Calculated properties

With optB86b-vdW, we obtain for ScInO3 (R32) (+1% biaxial strain in the (0001) plane) a directionally averaged hole effective mass (harmonic mean) of 1.496 mₑ.
With DFT (LDA), we obtain for B2CS (R3m) (at 3 GPa) a directionally averaged hole effective mass (harmonic mean) of 0.389 mₑ.
With DFT-r2SCAN, we obtain for In1 N3 Sc1 Y1 (P3m1) (+1.5% shear deformation between [11-20] and [1-100]) (remark: doubtful) a directionally averaged hole effective mass (harmonic mean) of 0.478 mₑ.
With LAK, we obtain for 2H-InCuO2 (P63/mmc) (at 3 GPa) (remark: doubtful) a directionally averaged hole effective mass (harmonic mean) of 2.992 mₑ.
With LAK, we obtain for Ca1 O4 Zn3 (P3m1) a directionally averaged hole effective mass (harmonic mean) of 1.200 mₑ.
Calculations on Ga2SeS (P3m1) with PBE+D3(BJ) yield a directionally averaged hole effective mass (harmonic mean) of 0.312 mₑ.
With PBE+D3(BJ), we obtain for Ga1 In1 S2 (P6<sub>3</sub>mc) a directionally averaged hole effective mass (harmonic mean) of 0.309 mₑ, a G<sub>VRH</sub> of 18.76 GPa, a Hill-averaged Young's modulus of 47.21 GPa, a C<sub>11</sub> of 89.11 GPa and a C<sub>12</sub> of 27.07 GPa.
With DFT-PBEsol, we obtain for Al4 As2 P1 Sb1 (P3m1) a directionally averaged hole effective mass (harmonic mean) of 0.270 mₑ, a G<sub>VRH</sub> of 35.73 GPa, a Hill-averaged Young's modulus of 91.40 GPa, a C<sub>11</sub> of 121.5 GPa and a C<sub>12</sub> of 46.72 GPa.
With PW91, we obtain for Tl2CdSe2O6 (R-3m) (on the lattice of K2CdSe2O6) a directionally averaged hole effective mass (harmonic mean) of 1.488 mₑ.
With DFT-PBEsol, we obtain for Li2TaNbO6 (R3) a directionally averaged hole effective mass (harmonic mean) of 2.075 mₑ.
With DFT-PBEsol, we obtain for Hg1 O3 Ti1 (R-3c) (under uniaxial strain of -2% in the [1-100] direction) a directionally averaged hole effective mass (harmonic mean) of 3.430 mₑ, a strain-induced change in total energy of 3.407 meV per atom and a uniaxial stress (+ tensile, − compressive) of -4.644 GPa.
With GFN1-xTB (tight binding), we obtain for Ti3GeO8 (Cmmm) (-1.2% biaxial strain in the (010) plane) a directionally averaged hole effective mass (harmonic mean) of 1.168 mₑ, a strain-induced change in total energy of 3.586 meV per atom and an average in-plane stress (tensile positive) of -5.268 GPa.
Calculations on GeBi3SbTe7 (P3m1) (at 2 GPa) with LDA (VWN) (remark: doubtful: the gap is so narrow that the bands may be inverted) yield a directionally averaged hole effective mass (harmonic mean) of 0.041 mₑ.
With DFT-PBEsol, we obtain for B1 Ga1 N3 Y1 (P3m1) a directionally averaged hole effective mass (harmonic mean) of 0.606 mₑ.
With PBE+D3(BJ), we obtain for Se2 Si1 (Ibam) (under uniaxial strain of -3.6% in the [001] direction) a directionally averaged hole effective mass (harmonic mean) of 1.225 mₑ, a strain-induced change in total energy of 9.962 meV per atom and a uniaxial stress (+ tensile, − compressive) of -3.081 GPa.
With DFT-PBEsol, we obtain for O8 Si1 Sn3 (Immm) ((001) in-plane biaxial strain of +0.75%) a directionally averaged hole effective mass (harmonic mean) of 1.387 mₑ, a strain-induced change in total energy of 1.742 meV per atom and an average in-plane stress (tensile positive) of 3.706 GPa.
Calculations on Br1 Pb1 S2 Sb1 (C2/m) (+2% strain along [100], no Poisson relaxation) with r2SCAN+rVV10 yield a directionally averaged hole effective mass (harmonic mean) of 0.987 mₑ, a strain-induced change in total energy of 1.822 meV per atom and a uniaxial stress (+ tensile, − compressive) of 1.018 GPa.
With DFT-PBEsol, we obtain for Hf2 O8 Ti1 Zr1 (Pm) ((010) in-plane biaxial strain of +1.5%) (remark: doubtful) a directionally averaged hole effective mass (harmonic mean) of 1.240 mₑ.
Calculations on Hf2GeO6 (Immm) with DFT-PBEsol (remark: doubtful) yield a directionally averaged hole effective mass (harmonic mean) of 1.010 mₑ.
With r2SCAN+rVV10, we obtain for Sc2 Se3 (R-3m) a directionally averaged hole effective mass (harmonic mean) of 0.682 mₑ.
Calculations on a sheet of Pb2SSe (+1% biaxial strain in its plane) with DFT-PBE (remark: doubtful) yield a directionally averaged hole effective mass (harmonic mean) of 0.249 mₑ.
Calculations on Al1 B7 N8 (Cmm2) with PBE+D3(BJ) yield a directionally averaged hole effective mass (harmonic mean) of 1.691 mₑ.
With DFT-PBEsol, we obtain for Bi1 O6 Pb2 Ta1 (Amm2) (+1% biaxial strain parallel to (001), zero out-of-plane strain) a directionally averaged hole effective mass (harmonic mean) of 0.594 mₑ, a strain-induced change in total energy of 1.631 meV per atom and an average in-plane stress (tensile positive) of 1.908 GPa.
With revPBE, we obtain for KTaO3 (Pm-3m) (+0.8% biaxial strain in the (111) plane) (remark: doubtful) a directionally averaged hole effective mass (harmonic mean) of 1.527 mₑ.